Q: What does GGA-PBEsol give for ordered Zr0.75Ti0.25Se2 (space group Cm, no. 8) (remark: doubtful: the cell and its end members may not have kept one structure)?
A: The energy of mixing from ZrSe2 and TiSe2 in the P21/m structure is 6.940 meV/atom.

Q: What does HSE06 give for Ga4Co3Ti (space group P4/mmm, no. 123)?
A: The calculated band gap is 0.00 eV.

Q: What does HSE06 give for GaV6Sb (space group Pm-3, no. 200)?
A: The calculated band gap is 0.00 eV.

Q: What does TM give for LaPdSn2Si (space group I4mm)?
A: The formation energy is -0.73 eV/atom.